r2SCAN+rVV10//rev-vdW-DF2 predicts that the reaction SiCl4* → SiCl3* + Cl* on Si-terminated PtSi(011) (axes b < a < c) precovered with 5.1 Cl per nm² (simulation cell of 1.58 nm² in the surface plane) (remark: the same calculation in rev-vdW-DF2 missed its lab check on clean surfaces' barriers; the surface itself rearranges; the layer rearranges into a higher form than its reference, and a lower one may exist; the barrier may be too high, as the path starts above the reactants' lowest state) has a reverse activation energy relative to the separately adsorbed products of 0.77 eV.
RPBE//rev-vdW-DF2 predicts that the reaction SiH4* → SiH3* + H* on Si-terminated NiSi2(111) precovered with 5.2 CH2CHCH2 per nm² (1.15 nm² cell) (remark: the surface itself rearranges; the layer has a lower arrangement that the search missed; the search may have missed a lower arrangement of the layer) has a reverse activation energy relative to the separately adsorbed products of 1.84 eV.
optB88-vdW//rev-vdW-DF2 gives the reaction CH3CH2I* → CH3CHI* + H* on Mo(110) precovered with 10.7 CO per nm² (1.12 nm² cell) (remark: the same calculation in rev-vdW-DF2 missed its lab check on clean surfaces' barriers; the layer rearranges into a higher form than its reference, and a lower one may exist; an adsorbed state may be short-lived) a reverse activation energy relative to the separately adsorbed products of 0.67 eV.
optB88-vdW//rev-vdW-DF2 predicts that the conversion of surface-bound SiH4 to surface-bound SiH3 and one H adatom on Ru(10-15) with acac preadsorbed at an areal density of 1.8 nm⁻² (1.69 nm² cell, acac: acetylacetonate) (remark: the same calculation in rev-vdW-DF2 missed its lab check on clean surfaces' barriers) has a reverse activation energy relative to the separately adsorbed products of 0.28 eV and a transition-state energy relative to the gas-phase reactant of -2.80 eV.